According to r2SCAN, P4TiW3 [Pm] has a photon-energy span of the hyperbolic band of 0.00 eV, a chroma in the L*a*b* color space of 6, a color coordinate L* of 76, an a* (redness/greenness) of 2, a b* value of 5 and a lowest plasma energy ħω_p over all polarisations of 2.58 eV.
At the r2SCAN level, CdI2-type Te2Zr shows a photon-energy span of the hyperbolic band of 0.00 eV, a chroma in the L*a*b* color space of 22, a color coordinate L* of 65, an a* (redness/greenness) of 14, a b* value of 17 and an integrated solar absorptance A_sol of an optically flat surface of 58 %.
According to r2SCAN, PRhZr [Pnma] has a photon-energy span of the hyperbolic band of 0.00 eV, a chroma in the L*a*b* color space of 3, a color coordinate L* of 77, an a* (redness/greenness) of 3, a b* value of 2 and an integrated solar absorptance A_sol of an optically flat surface of 47 %.
At the r2SCAN level, CaPb3Sn [Cmmm] shows a photon-energy span of the hyperbolic band of 0.00 eV, a chroma in the L*a*b* color space of 1, a color coordinate L* of 91, an a* (redness/greenness) of -1, a b* value of 1 and a lowest plasma energy ħω_p over all polarisations of 4.74 eV.